DFT results

Compound, Symmetry, Theory, Electron effective mass m* [m0]
Os1 P4 Ru1, P2/m, HLE17, 0.78